Computed values

- monoclinic HfO2 [P21/c, monoclinic], point defect Ba_Hf: r2SCAN meta-GGA metastable (2-/-) CTL above the VBM 0.88 eV